Simulation summary

PBEsol on HSE06 geometries run on HfZrO4 (space group Pc), S on O's site, polar orthorhombic phase, Hf and Zr in alternate (001) planes, charge +1, spin 1/2, on the O site with 2 Hf and 1 Zr at a mean 2.11 Å, about C1 symmetry (remark: this charge is never the stable one) finished: total spin-up minus spin-down population of the Hf atoms = 0.01 electrons, total spin-up minus spin-down population of the O atoms = 0.45 electrons, total spin-up minus spin-down population of the S atoms = 0.55 electrons, total spin-up minus spin-down population of the Zr atoms = 0.00 electrons
PBEsol on HSE06 geometries run on baddeleyite-type HfO2, Ti substituting for Hf paired with N substituting for O, q = 0, S = 1/2, 3-fold coordinated O site with a mean Hf–O distance of 2.08 Å, approximate C1 symmetry (remark: this charge is never the stable one) finished: total spin-up minus spin-down population of the Hf atoms = 0.01 electrons, total spin-up minus spin-down population of the N atoms = 0.75 electrons, total spin-up minus spin-down population of the O atoms = 0.27 electrons, total spin-up minus spin-down population of the Ti atoms = -0.02 electrons